First-principles data

According to r2SCAN, Cu on the Si site at the Σ11 (113)[11̄0] symmetric tilt grain boundary in fluorite NiSi₂ (substituting for Si 3.1 Å from the boundary plane, one solute atom per 0.72 nm²) (remark: not checked against measurements) has a segregation energy from a substitutional site in bulk NiSi2 (negative if bound) of 1.13 eV.